initially bare C-type (bixbyite) In<sub>2</sub>O<sub>3</sub>(111) after HCl adsorption to a surface coverage of 6.8 per square nanometer, reaction HCl(g) → HCl(surface, split or whole), 1.78 nm² slab cell; RPBE//r2SCAN+rVV10 (remark: not checked against measurements; a rebuilt layer, which a real surface needn't reach); average ΔE of reaction over the coverage range from zero to the present coverage -0.97 eV; incremental reaction energy, averaged from 5.1 per nm² up to this coverage -1.01 eV
OH-terminated a-SiO<sub>2</sub> with 0.7 HF/nm² adsorbed (rearranged structure), reaction HF(g) → HF(surface, split or whole), 1.45 nm² slab cell; r2SCAN+rVV10 (remark: not checked against measurements; a rebuilt layer, which a real surface needn't reach; one patch of a glass that a learned potential made); average ΔE of reaction over the coverage range from zero to the present coverage -1.20 eV